rubidium tetrachlorocadmate (space group I4/mmm), (100)-oriented surface, 10.4 Å film by MACE-MPA-0 (machine-learned potential) -> surface energy 0.2 J/m2
Hf1 Nb1 O8 Ta2 (space group Imm2), (010)-oriented surface, 7.0 Å film by PET-MAD-S 1.6 (machine-learned potential) -> surface energy 1.0 J/m2
bismuth antimonide (space group R3m), (11-20)-oriented surface, 11.1 Å film by DFT-PBE (remark: doubtful: it includes the strain energy of another functional's geometry) -> surface energy 0.4 J/m2
Pt1 Ru3 (space group Imm2), (100)-oriented surface, 4.1 Å film by DFT-PBEsol -> surface energy 3.1 J/m2
B1 aluminum nitride, (001)-oriented surface, 4.0 Å film by DFT (LDA) (remark: doubtful: it includes the strain energy of another functional's geometry) -> surface energy 1.7 J/m2
Pb4 Se5 Sn1 (space group R-3m), (11-20)-oriented surface, 8.6 Å film by DFT (r2SCAN) (remark: doubtful: it includes the strain energy of another functional's geometry) -> surface energy 0.3 J/m2
InSe (space group Pnnm), (010) surface, 22.2 Å film by DFT (LDA) -> surface energy 0.6 J/m2
PtCu4 (space group Immm), (001) surface, 13.2 Å film by MEAM (force field) -> surface energy 1.4 J/m2
ordered Na0.5Li2.5P (space group P3m1), (11-20)-oriented surface, 10.8 Å film by rSCAN (remark: doubtful: it includes the strain energy of another functional's geometry) -> surface energy 0.7 J/m2
N3 Nb1 Ti1 Zr1 (space group Imm2), (010)-oriented surface, 8.8 Å film by DFT (r2SCAN) -> surface energy 1.5 J/m2
ZB gallium arsenide, (110)-oriented surface, 10.0 Å film by DFT-PBEsol -> surface energy 0.7 J/m2 [lab value: surface energy = 0.76 J/m² (single crystal, (110) face, double cantilever beam)]
Au1 Li1 O1 (space group I4/mmm), (100)-oriented surface, 4.6 Å film by rev-vdW-DF2 (remark: doubtful: it includes the strain energy of another functional's geometry) -> surface energy 1.7 J/m2